amorphous In-Zn oxide (In:Zn = 2:1), O atom (bonded to 2 In and 2 Zn; 3.31 Å from the defect) at interstitial H (charge -1; as a hydroxyl; nearest metals Zn at 2.4 Å, In at 2.5 Å, Zn at 2.6 Å, In at 2.8 Å and In at 3.1 Å)
functional: LAK on r²SCAN geometries
remark: such values missed their lab check; a learned potential made the glass; metals trap two of the electrons, and in HSE06 such forms are almost never as stable as charge +1; includes a lasting rearrangement of the glass
quadrupole coupling C_Q of ¹⁷O: 2.09 MHz

SiH(NMe2)3 adsorbed on bare wurtzite ZnO(10-10), not dissociated, surface concentration 0.75E14 cm-2
functional: r²SCAN+rVV10
remark: partly dissociated, with a bond stretched by over 18%; at best metastable, as a reacted form is lower in r2SCAN+rVV10
net Bader charge on the adsorbate: 0.33 e
vacuum level shift on adsorption: -0.67 eV

a-In2O3, In atom (neighbours O at 2.04, 2.04, 2.05 and 2.12 Å; nearest metal In at 3.21 Å), no defects, quench #7
functional: r²SCAN
remark: not checked against measurements; a learned potential made the glass
initial-state In 1s binding-energy shift (relative to its element's mean in the defect-free film): 0.34 eV

zinc-blende indium phosphide, In on the P site, charge -1, spin 1/2, about Cs symmetry, nucleus: P with 4 In at 2.56 to 2.57 Å, 4.26 Å from the atom with the most spin, mean of 2 alike
functional: PBEsol on HSE06 geometries
net spin on the atom (in its Voronoi cell): 0.062 electrons

GeSi3 (P-4m2), La on Ge's site, an ordered alloy
functional: r²SCAN with HSE06 band edges
remark: a charge may not be stable; unreliable, as a larger cell changes the relaxation energy greatly; this method missed its lab check on levels
relaxation energy (hole capture at charge -1): 0.20 eV

AlN(10-10) surface with one terminal Al-F bond per top-layer Al and one terminal N-H bond per top-layer N, etch step *NH + HI(g) → I (on 1 Al) + *NH-H (HI splitting its H-I bond), 0.93 nm² slab model
functional: transition-state theory on RPBE//r²SCAN+rVV10
remark: not checked against measurements
log10 of the rate of crossing the barrier in s⁻¹ (from the gas at 1 Torr, per free site, 25 °C): -45.3
log10 of the rate of crossing the barrier in s⁻¹ (from the gas at 1 Torr, per free site, 250 °C): -25.0
log10 of the rate of crossing the barrier in s⁻¹ (from the gas at 1 Torr, per free site, 600 °C): -14.1

(101) face of alpha-cristobalite SiO2 carrying 4.9 hydroxyls per square nanometre as single silanols, surface O atom (bonded to Si, and to Ta of the adsorbate; 0.1 Å above the adsorbate-free surface's top heavy atom) beside the adsorbed product of the step O-Ta(NMe2)4* + H → O-Ta(NMe2)3(NMeCH2)* + H2 (earlier: Ta(NMe2)5 binds at O-H and loses NMe2 as HNMe2), surface coverage 0.61 nm⁻²
functional: r²SCAN ΔSCF on r²SCAN+rVV10 geometries
remark: its lab check passed, but had no case like this; the product may have lower forms
core-level O 1s binding energy (from the vacuum level of the adsorbate-free surface, calibrated to one measured line): 536.03 eV
core-level O 1s binding-energy shift (relative to the substrate's own line): -1.94 eV
initial-state part of the O 1s shift (relative to the substrate's own line): -1.03 eV
final-state (screening) part of the O 1s shift (relative to the substrate's own line): -0.91 eV

the reaction SiH4* → SiH3* + H* on Si-terminated CoSi2(111) precovered with 6.3 CH2CHCH2 per nm², 1.12 nm² cell
functional: rev-vdW-DF2
remark: this method missed its lab check on clean surfaces' barriers; the surface itself rearranges; the layer rearranges into a higher form than its reference, and a lower one may exist; the barrier may be too high, as the path starts above the reactants' lowest state; the search may have missed a lower arrangement of the layer; the barrier may be too low, as DFT didn't follow the whole path
reverse activation barrier from the separately adsorbed products: 1.93 eV

bare iridium (111) substrate, band of the symmetric C-H stretch of CH2 bonded to C and Ir (one mode per cell) at the reacting site after the step ZnEt* → Zn* + Et* (earlier: ZnEt2 dissociates at its bond to Et), A_cell = 1.0 nm²
functional: r²SCAN+rVV10
remark: such values missed their lab check in r2SCAN+rVV10; noisy force constants; the product may have lower forms
harmonic wavenumber: 2995 cm-1
anharmonic wavenumber (Morse estimate): 2859 cm-1
harmonic wavenumber with D in place of H: 2176 cm-1

a regular Al-O bond near the interface of Al2O3 on GaN(0001), 1.1 Å into the amorphous Al2O3 from interface 2, the N face, (000-1), of GaN against Al2O3, total charge 0, reaction: among the atoms of Al-O + HF, a step that breaks Al-O and O-H and forms Al-O and O-H
functional: r²SCAN+rVV10
remark: one path at one site in one model; a more direct path may be much lower; more than one step, with one saddle converged; not checked against measurements
energy of the transition state relative to the neutral site alone and HF in the gas: 2.04 eV

amorphous oxide of Ga and Zn in the atomic ratio 1:1, O atom (of those within 4 Å) whose 1s level changes most at interstitial H (charge -1)
functional: HSE06 ΔSCF on r²SCAN geometries
remark: not checked against measurements; a learned potential made the glass; without the cell's charged background, about 0.2 eV higher per unit of positive charge; some sites aren't minima in HSE06; some sites include a lasting rearrangement of the glass; most sites probably have a lower form
core-level O 1s binding-energy shift (relative to its element's mean in the defect-free film, mean over the 6 sites where it's bonded to 1 Ga and 3 Zn): -0.26 eV

Mg/Zr co-doped zinc-blende AlN (12.5% Mg and 12.5% Zr, as fractions of cation sites), relaxed lattice parameters and positions (zero stress), one Al36Mg6Zr6N48 SQS, no configurational averaging
functional: r²SCAN
remark: not checked against measurements
energy relative to the wurtzite phase: 41.0 meV per formula unit

P on Si's site with added H near the interface of SiO2 on Si0.75Ge0.25(001) strained to Si, 3.5 Å into the Si0.75Ge0.25 from interface 1
functional: TASK
remark: one site in one model; one charge is only metastable; the passivant doesn't stay bonded at the defect; the same calculation in HSE06 missed its lab check
transition level above valence band of Si0.75Ge0.25 (+2/0): -0.10 eV
transition level above valence band of Si0.75Ge0.25 (+1/0): -0.27 eV

InP (F-43m) with Ga replacing 3.12% of the In atoms (6.1×10²⁰ cm⁻³), periodically repeated neutral impurity, at the pure host's r2SCAN+rVV10 lattice constants, SOC not included
functional: TASK on r²SCAN geometries
remark: the same calculation in HSE06 missed its lab check
calculated change in the band gap on doping (between the host-like band edges): -0.031 eV

antimonselite (antimony selenide), interstitial W, each chemical potential set to the energy per atom of the pure element
functional: HSE06
remark: a lower state may be missing; a hybrid suits this metal reservoir poorly; not checked against measurements
formation energy with Fermi level at valence band top (charge -4): 7.10 eV

gas-phase reaction Ru(vtms)(CO)4 → Ru(CO)4 + SiMe3(vinyl), vtms: vinyltrimethylsilane
functional: a collision-limit estimate on PBE0-D3(BJ)
remark: not checked against measurements
log10 of an upper bound on the high-pressure rate constant in s⁻¹ (200 °C): 6.3
log10 of an upper bound on the high-pressure rate constant in s⁻¹ (300 °C): 8.7

Pd2Si (palladium silicide) (#189), Fe2P-type, (0001)[-12-10] shear, other stress components relaxed
functional: r²SCAN
distance between the Pd-Si neighbours that the load stretches most (at 14% shear strain): 3.099 Å
distance between the Pd-Si neighbours that the load stretches most (at 15.4% shear strain): 3.153 Å
distance between the Pd-Si neighbours that the load stretches most (at 17.5% shear strain): 3.234 Å
distance between the Pd-Si neighbours that the load stretches most (at 21% shear strain): 3.359 Å

H-saturated Ge(100)-2×1 (two H per dimer, one on each Ge), band of the rock of CH3 bonded to C (mixed with the rock of CH3 bonded to N; C-C stretch of CH3 bonded to C; the highest in wavenumber of 3 such; 2 modes per cell) at the reacting site after the step Ge-H* + Hf(NEtMe)4 → Ge-Hf(NEtMe)3* + HNEtMe, A_cell = 1.3 nm²
functional: PBEsol
remark: the product may have lower forms
harmonic wavenumber (intensity-weighted mean): 1054 cm-1

interstitial B at the Σ5 (310)[001] symmetric tilt grain boundary in θ-CuAl2, GB solute coverage = 1.1 atoms nm⁻²
functional: LAK + Landauer transport
remark: the same calculation in r2SCAN missed its lab check on pure metals' clean boundaries; may include another fault beside the boundary; may not be converged
specific resistance added to the clean boundary's: 0.117 fΩ m²
specific resistance: 0.641 fΩ m²
mean electron reflection probability: 36.8 %
Landauer conductance per area: 0.5747 ×10¹⁵ S/m²

gas-phase dissociative ionization e⁻ + Se(NHMe)(NEtMe) → Se(NHMe)⁺ + NEtMe + 2 e⁻
functional: PBE0-D3(BJ)//ωB97X-D3(BJ)
remark: not checked against measurements
thermochemical threshold energy at 0 K: 9.91 eV

alpha-quartz GeO2 (P3121), Pd on Ge's site
functional: r²SCAN with HSE06 band edges
zero phonon line (hole capture at charge -1): 3.18 eV
relaxation energy (hole capture at charge -1): 0.94 eV
mean phonon energy (hole capture at charge -1): 56 meV
classical barrier to nonradiative capture (hole capture at charge -1): 1.34 eV
emission width at 300 K (hole capture at charge -1): 0.60 eV

HfZrO4 (HZO) (#7), Hf-site Sr neighboring Hf-site Y, polar orthorhombic phase, Hf and Zr in alternate (001) planes, charge 0, spin 1/2, about C1 symmetry, nucleus: Y with 8 O at 2.11 to 2.53 Å, part of the defect, 4.35 Å from the atom with the most spin
functional: HSE06
remark: a lower, rearranged state exists; the isotropic part lacks core polarization
principal ⁸⁹Y hyperfine value (smallest in size): -0.12 MHz
principal ⁸⁹Y hyperfine value (middle in size): -0.14 MHz
principal ⁸⁹Y hyperfine value (largest in size): -1.02 MHz

atomic I adsorbed on Si-terminated tetragonal MoSi2(112) precovered with 4.0 PF3 per nm², 1.24 nm² cell
functional: rev-vdW-DF2
remark: the layer rearranges into a lower form than its reference; an adsorbed state may be short-lived; the layer has a lower arrangement that the search missed; the search may have missed a lower arrangement of the layer
net Bader charge on the adsorbate: -0.45 e
work function change on adsorption: 0.27 eV
highest harmonic wavenumber of the adsorbate: 121 cm-1

hexagonal La2O3 (P-3m1), Ni on La's site, charge -1, spin 1, about C3v symmetry, nucleus: O with 1 Ni at 2.03 Å and 3 La at 2.41 to 2.48 Å, 2.03 Å from the atom with the most spin, mean of 3 alike
functional: HSE06
principal ¹⁷O hyperfine value (smallest in size): -4.66 MHz
principal ¹⁷O hyperfine value (middle in size): -8.17 MHz
principal ¹⁷O hyperfine value (largest in size): -13.2 MHz
core-polarization part of the isotropic ¹⁷O hyperfine coupling: 2.77 MHz